First-principles data

According to Meep, on r2SCAN with the gap of HSE06, Al3Ti4Ta2NbO20 in Pnc2 has a wire-grid polarizer extinction ratio at 193 nm of 39.1 dB and a wire-grid polarizer transmittance at 193 nm of 26 %.